HfC (110)–Os (0001) interface by r2SCAN+rVV10 => interfacial separation 1.60 Å